{"formula": "triclinic C3Ge5Si4Sn4", "sg": "P1", "case": "substitutional bismuth impurity at the germanium site (site 1 of 5), 1 of 10 replaced", "xc": "GGA-PBEsol", "substitution energy [eV]": 1.5}
{"formula": "rhombohedral boron nitride", "case": "substitutional silicon impurity at the nitrogen site, 1 of 32 replaced", "xc": "DFT-LDA", "remark": "doubtful: it includes the strain energy of another functional's geometry", "substitution energy [eV]": 9.2}
{"formula": "orthorhombic Li2NbO6Ta", "sg": "Pmm2", "case": "substitutional fluorine impurity at the oxygen site (next to 1 Nb), 1 of 18 replaced", "xc": "r2SCAN meta-GGA", "substitution energy [eV]": -0.4}
{"formula": "orthorhombic O2PdRa", "sg": "Cmcm", "case": "substitutional phosphorus impurity at the oxygen site, 1 of 16 replaced", "xc": "GGA-PBEsol", "substitution energy [eV]": 3.0}
{"formula": "Ta2NbSb", "sg": "P42/mmc", "case": "Cr substituting for Nb, 1 in 8", "xc": "GGA-PBEsol", "substitution energy [eV]": 1.0}
{"formula": "monoclinic Br2I2Pt", "sg": "C2/m", "case": "substitutional sulfur impurity at the bromine site, 1 of 10 replaced", "xc": "r2SCAN+D3(BJ)", "substitution energy [eV]": 1.7}
{"formula": "trigonal CdHgTe2", "sg": "P3m1", "case": "substitutional copper impurity at the cadmium site (site 3 of 3), 1 of 9 replaced", "xc": "r2SCAN+D3(BJ)+SOC", "remark": "doubtful: it includes the strain energy of another functional's geometry", "substitution energy [eV]": 1.2}
{"formula": "hexagonal InOY3", "sg": "P6_3/mmc", "case": "substitutional sulfur impurity at the oxygen site, 1 of 6 replaced", "xc": "HSE06 hybrid DFT", "substitution energy [eV]": 2.7}
{"formula": "γ-Nb4N3", "sg": "I4/mmm", "case": "Mg substituting for Nb (4-fold site), 1 in 20", "xc": "GGA-PBEsol", "substitution energy [eV]": 1.2}
{"formula": "orthorhombic Ge5Sn3", "sg": "Pmm2", "case": "substitutional aluminum impurity at the tin site (site 1 of 3), 1 of 12 replaced", "xc": "HSE06 hybrid DFT", "substitution energy [eV]": 0.0}
{"formula": "tetragonal NbZn6Zr", "sg": "P4/mmm", "case": "substitutional silver impurity at the zinc site (next to 4 Nb and 8 Zn), 1 of 24 replaced", "xc": "SevenNet-l3i5 (machine-learned potential)", "substitution energy [eV]": 0.8}
{"formula": "monoclinic IrNb4Pd3Si4", "sg": "Pm", "case": "substitutional aluminum impurity at the silicon site (site 4 of 4), 1 of 8 replaced", "xc": "optB88-vdW", "remark": "doubtful: it includes the strain energy of another functional's geometry", "substitution energy [eV]": 0.3}